Calculated properties

Pd-Ni-Au compound Pd2NiAu [R-3m], (11-20) facet, thickness t = 4.1 Å / r2SCAN+rVV10 (remark: doubtful: it includes the strain energy of another functional's geometry) / E_surf: 1.95 J m-2
SrHOI [P63mc], (11-20) facet, thickness t = 4.2 Å / HISS / E_vac − E_VBM: 7.18 eV
silver chromium tantalum sulfide (Ag2Cr3TaS8) [P2/m], neutral Cr vacancy defect (site 1 of 2), 28-atom simulation cell, with respect to the elemental phases / GGA-PBEsol (remark: not the ground state) / defect formation enthalpy ΔHf: 2.88 eV
lanthanum nickel iridium germanide (La2Ni3IrGe4) [Cmm2], In on the Ge site (next to 2 Ir and 2 Ni), 1 of 12 replaced / r2SCAN+SOC (remark: doubtful: it includes the strain energy of another functional's geometry) / substitution energy: 0.76 eV
MgCd5STe5 [P3m1], neutral Cd-on-Te antisite defect (site 1 of 5), calculated in a cell of 36 atoms / HSE06 (remark: doubtful) / total magnetization of the cell: 2 Bohr magnetons
Rb2HgGeSe4 [I-4], (100) facet, thickness t = 3.9 Å / HSE06 / E_vac − E_VBM: 5.77 eV
Hg2Zn6SeS7 [P1], middle pair / GGA-PBEsol / pair association energy (negative favors association): 0.072 eV
ZB InAs, W on the In site, 1 of 16 replaced / SCAN+rVV10 (remark: doubtful) / total magnetization of the cell: 1.074 Bohr magnetons / largest atomic spin magnetic moment: 0.737 Bohr magnetons